DFT results

- Ca2ScO3F (P4/nmm): LAK (remark: doubtful: it includes the strain energy of another functional's geometry) formation energy from the elements -3.6 eV/atom
- C10H9IN2O (P-1): rVV10 (remark: without LO-TO splitting) ω_max(Γ) 3195 cm-1
- MnFe3 (Pmmn): r2SCAN meta-GGA electronic density of states near the Fermi level (within about 0.2 eV) 1.099 states/eV per atom, spin polarization around the Fermi energy -35.19 %, largest local spin magnetic moment μ_spin 3.033 μB
- Sn3PtS2Se6 (P2/m): r²SCANh calculated VBM–CBM gap 1.2 eV
- Sc5Ir6Al (Immm): HSE06 hybrid DFT calculated VBM–CBM gap 0.0 eV
- BaNa2SiS3Se (P1): MACE-MPA-0 (machine-learned potential) formation energy from the elements -1.3 eV/atom
- PbAt2 (P63mc): HSE06 hybrid DFT calculated min. direct gap 2.154 eV
- In2Pb (Fm-3m): DFT-LDA formation energy from the elements 0.1 eV/atom
- VO (vanadium(II) oxide) (R-3m), initially R-3m: revTPSS electronic density of states near the Fermi level (within about 0.4 eV) 0.658 states/eV per atom
- ordered Hf0.8Zr0.2S2 (P-3m1): PBE0-1/3 calculated VBM–CBM gap 2.8 eV
- MnCo2PtNi4 (P4/mmm): DFT (PBEsol) volume 11 A^3/atom
- Ti3CoS6 (R-3): PBEsol+DMFT max. long-lived d moment (PM state) 0.656 μB, maximum short-time (τ = 0) d-shell moment 1.522 μB, mass enhancement m*/m 1.697
- GeV5C5Sn (Pmm2): r2SCAN meta-GGA D_calc 5.123 g/cm^3, average nearest-neighbor distance ⟨d_NN⟩ 2.011 Å, lattice parameter a 3.276 Å, lattice parameter b 3.277 Å, unit-cell edge length c 15.28 Å, d_avg (V site to first-shell neighbours) 1.953 Å
- SnTe (stannous telluride) (Pnma): r2SCAN meta-GGA calculated VBM–CBM gap 0.6 eV [experiment: SnTe (phase not stated): band gap = 0.3 eV (4 K, approximate)]
- MnIr3 (Pm-3m): DFT (PBEsol) volume 13 A^3/atom
- Mg2Au5P2 (P4/mmm): DFT (PBEsol) formation energy from the elements -0.2 eV/atom
- MnFe8Pt3Pd4 (P4mm): HSE06 hybrid DFT formation energy from the elements -0.4 eV/atom
- double perovskite K2LiAlH6: LAK optical absorption threshold at 10 per micron 5.853 eV, 589 nm reflectivity 8.688 %, refractive index n (λ = 589 nm) 1.836, extinction coefficient κ (λ = 589 nm) 0.000, refractive index n (λ = 193 nm) 2.936, extinction coefficient κ (λ = 193 nm) 1.427
- YSc2Ga3N6 (Cm): DFT-LDA average electron effective mass 0.43 m_e
- AgZnGaSe3 (Cm), uniaxial strain ε = +0.5% along [010]: DFT (PBEsol) volume 24 A^3/atom
- Sc5AgS8 (F-43m), under biaxial strain of +1% in the (111) plane, other dimensions fixed: LAK calculated min. direct gap 1.927 eV
- Ca2GeS3 (C2/c): HSE06 hybrid DFT optical absorption threshold at 10 per micron 3.085 eV, 589 nm reflectivity 22.34 %, refractive index n (λ = 589 nm) 2.792, extinction coefficient κ (λ = 589 nm) 0.000, refractive index n (λ = 193 nm) 1.388, extinction coefficient κ (λ = 193 nm) 2.047
- ordered Mg0.25Cd0.75S0.75Se0.25 (Pmmm), -0.75% biaxial strain parallel to (100): DFT (PBEsol) volume 20 A^3/atom
- M-carbon (C): evGW0@r²SCAN calculated VBM–CBM gap 4.9 eV [experiment: C (diamond, Fd-3m): band gap = 5.45 eV]
- RbK2Cu3P2 (R-3m): DFT (PBEsol) calculated min. direct gap 1.199 eV
- ordered LiInTe1.5S0.5 (C2): DFT (PBEsol) volume 30 A^3/atom
- LaPt2Zn2 (I4/mmm): vdW-DF2 (remark: without LO-TO splitting) ω_max(Γ) 179 cm-1
- LuC2 (C2/m): HSE06 hybrid DFT calculated VBM–CBM gap 0.0 eV [experiment: LuC2 (I4/mmm): band gap = 0 eV (a metal, no gap)]
- ordered Hf0.5Zr0.5Fe2 (F-43m), uniaxial strain ε = +2% along [001]: PET-OMat-S (machine-learned potential) strain energy per atom 2.441 meV/atom, uniaxial stress (+ tensile, − compressive) 2.742 GPa
- 4H-metallic silver, -3% [0001] uniaxial strain, lateral dimensions fixed: DFT (PBEsol) electronic density of states near the Fermi level (within about 0.2 eV) 0.267 states/eV per atom, avg. Fermi velocity v_F 13.64 10⁵ m/s
- ordered Ga0.75Al0.25P0.5Sb0.25As0.25 (P1), 1 GPa: r2SCAN meta-GGA volume 23 A^3/atom
- SiAsS3 (C2/m): rev-vdW-DF2 optical absorption threshold at 10 per micron 2.174 eV, 589 nm reflectivity 38.11 %, refractive index n (λ = 589 nm) 4.199, extinction coefficient κ (λ = 589 nm) 0.330, refractive index n (λ = 193 nm) 1.550, extinction coefficient κ (λ = 193 nm) 1.628